Computed values

orthorhombic InAlPSb (No. 25), +1.2% [001] uniaxial strain | DFT (PBEsol) | energy relative to the unstrained cell: 0.657 meV/atom | uniaxial stress, positive in tension: 0.661 GPa
tetragonal Sr<sub>2</sub>HfTiO<sub>6</sub> (No. 123), under biaxial strain of +2% in the (001) plane | DFT (PBEsol) (remark: doubtful) | energy relative to the unstrained cell: 11.72 meV/atom
orthorhombic Ta<sub>3</sub>Mo<sub>5</sub> (No. 47), under biaxial strain of +1.5% in the (010) plane | PET-MAD-S 1.6 (machine-learned potential) | energy relative to the unstrained cell: 7.077 meV/atom | mean in-plane stress, positive in tension: 4.364 GPa
tetragonal Sr<sub>2</sub>RuTiO<sub>6</sub> (No. 123), under biaxial strain of +1.6% in the (001) plane | MACE-MPA-0 (machine-learned potential) | energy relative to the unstrained cell: 5.153 meV/atom | mean in-plane stress, positive in tension: 4.015 GPa
trigonal Ba<sub>3</sub>SrTa<sub>2</sub>O<sub>9</sub> (No. 164), under biaxial strain of -1.6% in the (11-20) plane | PET-MAD-S 1.6 (machine-learned potential) | energy relative to the unstrained cell: 5.199 meV/atom | mean in-plane stress, positive in tension: -3.497 GPa
trigonal Bi<sub>3</sub>TeSe<sub>2</sub> (No. 164), +3% biaxial strain in (0001), no Poisson relaxation | GFN1-xTB (tight binding) | energy relative to the unstrained cell: 16.62 meV/atom | mean in-plane stress, positive in tension: 2.711 GPa
hexagonal CoFe (No. 187), +2% [0001] uniaxial strain | MEAM (force field) | energy relative to the unstrained cell: 4.131 meV/atom | uniaxial stress, positive in tension: 5.774 GPa
monoclinic Co<sub>2</sub>PAs<sub>2</sub>Cl (No. 4), [001]–[010] shear strain: +2.4% | SevenNet-0 (machine-learned potential) | energy relative to the unstrained cell: 1.289 meV/atom | shear stress: 1.142 GPa
orthorhombic GeSi<sub>3</sub>O<sub>8</sub> (No. 47), [001]–[100] shear strain: +0.75% | rigid-ion Morse (force field) | energy relative to the unstrained cell: 0.162 meV/atom | shear stress: 0.825 GPa
tetragonal hafnia (No. 137), -2.4% [001] uniaxial strain | MACE-MPA-0+D3(BJ) (machine-learned potential) | energy relative to the unstrained cell: 6.374 meV/atom | uniaxial stress, positive in tension: -8.047 GPa
hexagonal LaPt<sub>3</sub>Ga<sub>2</sub> (No. 191), +3% biaxial strain in (0001), no Poisson relaxation | MACE-MPA-0 (machine-learned potential) | energy relative to the unstrained cell: 27.80 meV/atom | mean in-plane stress, positive in tension: 7.316 GPa
2H-LiNbS2 (P63/mmc), -2.4% uniaxial strain along [11-20] | DFT (PBEsol) | energy relative to the unstrained cell: 5.585 meV/atom | uniaxial stress, positive in tension: -4.746 GPa
SnGeSi2O8 (C2), -1% uniaxial strain along [100] | SevenNet-l3i5 (machine-learned potential) | energy relative to the unstrained cell: 0.160 meV/atom | uniaxial stress, positive in tension: -0.306 GPa
ZnCd2Hg3S3Te3 (Cm), -0.5% biaxial strain in the (001) plane | Stillinger-Weber (force field) | energy relative to the unstrained cell: 0.478 meV/atom | mean in-plane stress, positive in tension: -0.556 GPa
monoclinic PtPdCo<sub>2</sub>Si<sub>4</sub> (No. 6), ε = -3% along [010], all other strain components zero | optB88-vdW (remark: doubtful: it includes the strain energy of another functional's geometry) | energy relative to the unstrained cell: 15.03 meV/atom
rhombohedral SrSn<sub>2</sub>As<sub>2</sub> (No. 166), +1.6% biaxial strain in (0001), no Poisson relaxation | MACE-MPA-0 (machine-learned potential) | energy relative to the unstrained cell: 4.207 meV/atom | mean in-plane stress, positive in tension: 1.430 GPa
tetragonal Si<sub>2</sub>CGe (No. 115), +2% [110] uniaxial strain | DFT (PBE) | energy relative to the unstrained cell: 3.278 meV/atom | uniaxial stress, positive in tension: 3.529 GPa
tetragonal MnFe<sub>2</sub>Ga (No. 139), +2.25% biaxial strain in (001), no Poisson relaxation | MACE-MPA-0 (machine-learned potential) | energy relative to the unstrained cell: 11.89 meV/atom | mean in-plane stress, positive in tension: 6.555 GPa
Ta3W2Pt5 (P4/mmm), -2.25% biaxial strain in the (001) plane | EAM (force field) (remark: doubtful: it relaxed to a cell whose proportions differ from the given one's by over 8%) | energy relative to the unstrained cell: 11.99 meV/atom | mean in-plane stress, positive in tension: -5.593 GPa
cubic CsRbSnI<sub>6</sub> (No. 216), +0.75% [111] uniaxial strain | PBEsol+D3(BJ) | energy relative to the unstrained cell: 0.189 meV/atom | uniaxial stress, positive in tension: 0.214 GPa
orthorhombic BaSrHfTiO<sub>6</sub> (No. 47), under biaxial strain of -2% in the (100) plane | DFT (r2SCAN) | energy relative to the unstrained cell: 13.76 meV/atom | mean in-plane stress, positive in tension: -8.657 GPa
WAsBr, two-dimensional (2D) nanosheet, -1% in-plane biaxial strain | PET-OMat-S (machine-learned potential) | energy relative to the unstrained cell: 1.738 meV/atom | mean in-plane stress, positive in tension: -0.825 N/m
trigonal TiSnS<sub>4</sub> (No. 164), under biaxial strain of +1.6% in the (0001) plane | PBE+D3(BJ) | energy relative to the unstrained cell: 4.882 meV/atom | mean in-plane stress, positive in tension: 2.451 GPa
TiFe5Co6 (P2/m), +1.5% shear strain between [001] and [010] | EAM (force field) | energy relative to the unstrained cell: 0.998 meV/atom | shear stress: 1.819 GPa